Computed values

compound; symmetry; case; theory; mean outward displacement of first-shell atoms from the defect site [angstrom]; largest atomic shift in the host crystal [angstrom]
Ti3SiO8; Pm; neutral O vacancy (site 3 of 8), 24-atom cell; DFT-PBEsol; -0.159; 0.232